Crystal; Space group; Method; Result
ZnHg₃Se₄; Amm2; hybrid DFT (HSE06); calculated smallest direct gap 0.411 eV
Ga₃Al₅As₈; R3m; DFT (PBEsol); "lowest optical phonon at the zone centre (negative if imaginary) 32.35 cm⁻¹; mean lattice thermal conductivity at 300 K 31.06 W/(m K); lattice thermal conductivity across the c axis at 300 K 34.42 W/(m K); lattice thermal conductivity along the c axis at 300 K 24.36 W/(m K); mean lattice thermal conductivity at 300 K with a single isotope of each element 31.34 W/(m K)"